HfZrNi4 (P-3m1) by r²SCAN -> density 10.26 g/cm³, mean distance to the nearest neighbour 2.565 Å, lattice constant a 4.861 Å, lattice constant c 7.980 Å, mean distance from the Ni site to its 6 nearest neighbours 2.434 Å
InTe2 (P-3m1, #164), (10-10) biaxial strain, ε = +0.5% by EV93 -> density of states within about 0.2 eV of the Fermi level 0.609 states/eV per atom, mean Fermi velocity 6.807 10⁵ m/s